DFT results

formula, symmetry, system, functional, remark, result
Al3NP2, P63mc, "neutral Al vacancy (next to 4 P), 48-atom cell", r²SCAN, doubtful, net spin magnetic moment per cell 0.113 μ_B; maximum atom-resolved spin moment 0.022 μ_B
Ga8P6AsSb, Amm2, "N substituting for P (site 3 of 3), 8.33% N", r²SCAN, -, calculated largest eigenvalue gap in the neighborhood of the Fermi level 0.288 eV; calculated energy gap between occupied and unoccupied states 0.288 eV